DFT results

Within rev-vdW-DF2 on r2SCAN+rVV10 geometries, individual Ta atom on a free-standing 1H-MoSe2 membrane with a hole of one Mo atom and the six Se atoms bonded to it (remark: not checked against measurements; the empty opening is metastable; leaving the opening costs more) is found to have a barrier to cross the sheet from its landing position of 0.79 eV.
Within RPBE on r2SCAN+rVV10 geometries, an isolated Pd atom on unsupported graphene with a divacancy whose rim has 4 C sites occupied by O (remark: not checked against measurements) is found to have a barrier to cross the sheet from its landing position of 2.09 eV.
one Zn atom on free-standing monolayer h-BN with a four-atom hole (one N and its three neighbours) whose 6 rim atoms each carry one H was studied in HSE06+rVV10 on r2SCAN+rVV10 geometries (remark: not checked against measurements), where its barrier to cross the sheet from its landing position equals 1.73 eV.
Within HSE06+rVV10 on r2SCAN+rVV10 geometries, Au single atom on defective free-standing 1H-WSe2 monolayer with one missing W atom (remark: not checked against measurements; from below, a trap on the path costs more to leave; leaving the opening costs more) is found to have a penetration barrier from above, relative to the landing site of 0.02 eV and a crossing barrier from the lower face to the upper face, with the landed adatom as initial state of 0.02 eV.